Simulation summary

Crystal & Case & Theory & Remark & Barrier for electron emission from the metal Fermi level to the oxide conduction band edge [eV] \\
\hline
TiN(001)/a-HfO₂/TiN(001) sandwich structure & interface 2 & LAK & one small model of the interface; the same calculation in HSE06 failed its lab check & 0.72 \\